| Crystal | System | Method | Remark | ¹³⁹La isotropic hyperfine coupling constant [MHz] | Anisotropic ¹³⁹La hyperfine coupling constant b (A∥ = a + 2b) [MHz] |
|---|---|---|---|---|---|
| A-type La2O3 | Hf_La–F_O, charge -1, spin 1/2, on the O site with 6 La at a mean 2.73 Å, about C1 symmetry, nucleus: La with 7 O at 2.32 to 2.73 Å, 3.85 Å from the atom with the most spin | HSE06 | the cell is far too small for this state; the isotropic part lacks core polarization | 24.9 | -0.41 |